NaLiHgGeSe4 (I-4) | r²SCAN+rVV10 | atomic volume: 26.0 Å³ per atom
Ti8N7 (Fm-3m, #225), spin-orbit: if heavy | anisotropic Eliashberg theory in r²SCAN | anisotropic Eliashberg Tc with the r2SCAN functional (incl. SOC correction, if any): 20.0 K
K3Au2 (P42/mnm, #136) | DFT-r2SCAN | electron-phonon resistivity at 300 K: 44.1 μΩ·cm
KIn4(PF6)4Br (I4) | DD-RSH-CAM with spin-orbit coupling | calculated difference between the lowest direct and fundamental band gaps (E_dir − Eg) in DD-RSH-CAM: 0.05 eV